Calculated properties

HSE06 hybrid DFT run on beta-Si3N4, Ti–Mg defect pair (Ti_Si–Mg_Si), net spin 1 μB at charge -1 and 0 μB at charge -2 (remark: such energies were too low in their lab check) finished: vertical emission energy for recombination of a conduction band electron with the defect in charge state -1 = 3.54 eV, vertical absorption energy for exciting a valence band electron to the defect at charge -1 = 2.23 eV
HISS run on m-HfO2, Sn–C defect pair (Sn_Hf–C_O), on the O site with 3 Hf neighbours at a mean 2.08 Å, net spin 1 μB at charge +3 and 0 μB at charge +2 (remark: it has rearranged away from the named sites; one charge is never the lowest (negative U); the host also self-traps holes; such values missed their lab check) finished: vertical PL energy, valence band hole captured by the defect at q = +2 = 1.34 eV, vertical absorption energy for exciting a valence band electron to the defect at charge +3 = 4.18 eV